First-principles data

| crystal | symmetry | functional | result |
|---|---|---|---|
| SrCaAs2 | P-62m | r2SCAN+rVV10 | ratio of bulk modulus to shear modulus 1.62; longitudinal sound velocity 4.65 km s⁻¹; shear sound velocity 2.70 km s⁻¹; mean sound velocity vm 3.00 km s⁻¹; Debye temperature θD 293 K; minimum lattice contribution to the thermal conductivity 0.60 W/(m·K) |
| At1 Bi1 Ca2 | R-3m | r2SCAN shifted to the HSE06 gap + SOC | theoretical E_onset − Eg 0.35 eV; energy at which direct absorption first reaches 10 per micrometre 1.96 eV; direct optical absorption coefficient α at λ = 589 nm 14 per μm; ideal solar cell efficiency for a 0.5 μm thick absorber with direct absorption only 20.7 % |
| Ir2 La1 Ta1 Zr1 | I-4m2 | r2SCAN | C_abs/V of a small sphere in water (400–700 nm) 14 μm²/μm³; C_abs/V of a small sphere in water (700–1350 nm) 6.1 μm²/μm³ |
| Ag2 S1 Te2 | C2/m | r2SCAN+rVV10 | compression modulus 52 GPa |
| Ca2Pt3AuGe4 | P-4m2 | r2SCAN | compression modulus 113 GPa |
| MnGaIO6 | P-31c | r2SCAN | theoretical energy gap 1.37 eV |
| Ac2 Te6 Tl3 Y1 | C2/m | r2SCAN+rVV10 | electron occupation of the 6s subshell per thallium atom 1.9; Tl 6s-band center vs. VBM (occupied states) -4.95 eV; electron occupation of the 6p subshell per thallium atom 1.0; electron occupation of the 4d subshell per yttrium atom 1.8; electron occupation of the 6d subshell per actinium atom 1.9; electron occupation of the 5f subshell per actinium atom 0.4 |
| Cs2 F12 Sc1 Zn3 | R-3m | r2SCAN | L* 19; colour parameter a* 5; CIE 1976 b* coordinate 3; CIELAB chroma C* 6 |